Calculated properties

Calculations on a slab model of the (111) surface of NiSi2 (approx. thickness 9 Å, W instead of the outermost Si) with DFT (PBEsol) yield a work function of 4.72 eV. Calculations on Pd2GaSb(100) surface in Pmn2_1, orthorhombic (thickness t = 5.6 Å) with MACE-MPA-0 (machine-learned potential) yield a surface energy per unit area of 0.89 J/m^2. With rev-vdW-DF2, we obtain for the (100) surface of In2AlP2Sb in I4mm (7.4 Å film) (remark: doubtful: it includes the strain energy of another functional's geometry) a surface energy per unit area of 0.54 J/m^2. With SevenNet-l3i5+D3(BJ) (machine-learned potential), we obtain for Bi3SbSeTe5 in Cm, monoclinic a heat of formation of -0.24 eV/atom. Calculations on ZrTiO4(010) surface in Pc, monoclinic (thickness t = 9.9 Å) with DFT (PBEsol) yield an electron affinity (EA) of 3.97 eV. Calculations on WAs(110) surface in I4_1md, tetragonal (thickness t = 3.5 Å) with AM05 yield a density of electronic states g(E) within roughly 0.2 eV on either side of the Fermi level of 1.109 states/eV per atom. Calculations on Sr4Se3S in Pm-3m with DFT (PBEsol) yield a volume per atom of 29.1 Å3/atom. Calculations on a (110) film of NiW (about 9 Å thick, with Mn for the outermost W) with DFT (PBE) yield a density of electronic states g(E) within roughly 0.2 eV on either side of the Fermi level of 0.971 states/eV per atom, a degree of spin polarisation around EF of 0.27 % and a largest local magnetic moment (spin contribution) of 3.537 μB.